First-principles data

PBEsol+SOC gives the (100) surface of ScFeSi in I4/mmm (3.8 Å film) a magnetic moment per atom of 0.45 μB per atom. r²SCAN+rVV10 predicts that Zn3Pt3PdMn in Pmmm has a magnetic moment per atom of 0.58 μB per atom.